| Crystal | System | Method | Remark | Result |
|---|---|---|---|---|
| NH2/NH-terminated β-Si3N4(0001) (6.0 NH2 nm⁻², 6.0 NH nm⁻²) | band of the symmetric C-H stretch of CH2 bonded to two C (one mode per cell) at the reacting site after the step N-H* + Ru(EtCp)(dmpd) → N-Ru(EtCp)* + Hdmpd (dmpd = 2,4-dimethylpentadienyl), 1.5 nm² surface cell | DFT (PBEsol) | not checked against measurements; the product may have lower forms; rough, from few k-points | integrated IR absorption intensity per cell, summed over both in-plane polarisations 18 km/mol |
| α-cristobalite SiO2(101) with 4.9 single silanols per nm² | band of the O-H stretch of hydrogen-bonded OH bonded to Si (one mode per cell) at the reacting site before the step O-MoOCl3* + NH3 → O-MoOCl2(NH2)* + HCl (earlier: MoOCl4 binds at O-H and loses Cl as HCl), 1.6 nm² cell | DFT (PBEsol) | not checked against measurements | IR intensity per cell with the field normal to the surface 190 km/mol |
| Si(100)-(2×1) surface made up of H–Si–Si–NH2 dimers with all NH2 groups on one side of the row | band of the antisymmetric deformation of CH3 bonded to C (mixed with the antisymmetric deformation of CH3 bonded to N; scissor of CH2 bonded to C and N; 7 modes per cell) at the reacting site after the step N-H* + Hf(NEtMe)4 → N-Hf(NEtMe)3* + HNEtMe, 1.2 nm² surface cell | r²SCAN+rVV10 | not checked against measurements; the product may have lower forms | IR intensity per cell with the field normal to the surface 7.0 km/mol |
| bare Mo(110) | band of the rock of CH3 bonded to N (the highest in wavenumber of 4 such; one mode per cell) at the reacting site before the step NMe2* → MeN=CH2* + H* (earlier: NMe2 is adsorbed alone), 1.1 nm² cell | DFT (PBEsol) | not checked against measurements | IR intensity per cell with the field normal to the surface 5.9 km/mol |
| amorphous InGaZnO4 surface with 6.9 OH groups per nm² | band of the rock of CH3 bonded to C (the 2nd highest in wavenumber of 3 such; 2 modes per cell) at the reacting site before the step O-H* + O-SiH2(NHtBu)* → (O)2SiH2* + tBuNH2 (earlier: SiH2(NHtBu)2 binds at O-H and loses NHtBu as tBuNH2), 1.2 nm² surface cell | DFT (PBEsol) | not checked against measurements; one small patch, and a learned potential made the glass; rough, from few k-points | integrated IR absorption intensity per cell, summed over both in-plane polarisations 24 km/mol |
| bare InP(110) | band of the antisymmetric C-H stretch of CH3 bonded to Si (6 modes per cell) at the reacting site after the step SiMe3(NMe2) → SiMe3* + NMe2*, 1.5 nm² cell | DFT (PBEsol) | not checked against measurements; the product may have lower forms; rough, from few k-points | integrated IR absorption intensity per cell, summed over both in-plane polarisations 15 km/mol |
| hydroxylated monoclinic HfO2(001), with 7.6 bridging OH per nm² | band of the antisymmetric Hf-O stretch of O bonded to three Hf (mixed with the bend of OH bonded to three Hf; antisymmetric Hf-O stretch of OH bonded to two Hf; the 2nd highest in wavenumber of 3 such; one mode per cell) at the reacting site after the step O-H* + HfCl4 → O-HfCl3* + HCl, 1.1 nm² cell | DFT (PBEsol) | not checked against measurements; the product may have lower forms; less sure, as it couples to atoms that were held | IR intensity per cell with the field normal to the surface 1.2 km/mol |